Computed values

- Ca3Al2Si3 [No. 63]: r²SCAN heat of formation -0.40 eV atom⁻¹
- C8H14CoO12 [No. 2]: r²SCAN+U+rVV10 first-neighbor distance r(H–O) 0.97 Å, first-neighbor distance r(H–C) 1.09 Å, first-neighbor distance r(C–O) 1.24 Å, first-neighbor distance r(Co–O) 2.04 Å
- Sb3PoO9 [Cmcm]: r²SCAN energy above the ground-state hull 49 meV/atom, cohesive energy of the solid 4.04 eV atom⁻¹, density ρ 7.02 g/cm3, formation energy E_f calculated with spin–orbit coupling (SOC) -1.292 eV atom⁻¹
- Zr3Ni2Si4 [C2/m]: r²SCAN orbital-resolved DOS at E_F for Zr 4d (eV⁻¹ per Zr atom) 0.66, orbital-resolved DOS at E_F for Ni 3d (eV⁻¹ per Ni atom) 0.31, orbital-resolved DOS at E_F for Si 3p (eV⁻¹ per Si atom) 0.097